Computed values

formula, symmetry, functional, calculated band gap [eV]
SrCaCu(PO4)2, P-1, r2SCAN+U, 2.54